DFT results

According to r2SCAN+rVV10, wurtzite AlN alloyed with La at 8.33% of the cation sites ((0001) film, in-plane biaxial strain +1%, a single quasi-random Al44La4N48 configuration) has a mean Al charge state from Bader partitioning, positive for electron loss of 2.49 e, a mean La charge state from Bader partitioning, positive for electron loss of 1.82 e and a mean N charge state from Bader partitioning, positive for electron loss of -2.43 e. According to a collision-limit estimate on ωB97M-V//PBE0-D3(BJ), the gas-phase reaction AlCl3(SMe2) → AlCl3 + Me2S (remark: not checked against measurements) has an upper limit of log10 k∞ (k∞ in s⁻¹) at 200 °C of 4.6, an upper limit of log10 k∞ (k∞ in s⁻¹) at 300 °C of 6.9 and an upper limit of log10 k∞ (k∞ in s⁻¹) at 400 °C of 8.6. At the r2SCAN level, a free-standing [110] nanowire (d = 0.48 nm) of Cu in Fm-3m, cubic (4 atoms/cell) shows a Fermi-level DOS per atom of 0.265 states/(eV atom). At the RPBE//rev-vdW-DF2 level, CH3C(C)C(CH3)O* dissociation to CH3C(C)C(CH2)O* + H* at the (0001) surface of ruthenium (remark: not checked against measurements) shows an energy change of the surface reaction, each species adsorbed on its own of 0.14 eV. At the HISS level, N occupying the oxygen site in amorphous 1:2:1 In-Ga-Zn oxide (at an O site with original bond lengths of 1.87 and 1.91 Å (Zn–O) and 1.99 Å (In–O)) (remark: a learned potential made the glass; not checked against measurements, and a related check on crystals missed; one site in one model) shows a ΔE for filling V_O with ½N2 (q = 0 → -1, EF = E_CBM, negative if favorable) of -0.05 eV and a ΔE for filling V_O with ½N2 (q = +2 → -1, EF = E_CBM, negative if favorable) of -1.81 eV. According to optB88-vdW//PBE0-D3(BJ), the gas-phase reaction AlH2I → AlI + H2 (remark: not checked against measurements) has an enthalpy of reaction at 298 K of 52.6 kJ mol⁻¹. According to ωB97M(2)//PBE0-D3(BJ), the gas-phase reaction AlF3 + H2O → AlF2(OH) + HF (remark: not checked against measurements; the saddle lies below the separated products; the barrier from the reactants' complex may be much higher) has an enthalpy of activation at 298 K (one step, relative to separated reactants) of 13.4 kJ mol⁻¹. At the r2SCAN+rVV10//rev-vdW-DF2 level, scission of NiCl* into Ni* and Cl* on a NiAl(110) surface exposing both Al and Ni (remark: this method puts whole depositions too far uphill) shows an energy change of the surface reaction, each species adsorbed on its own of 0.41 eV.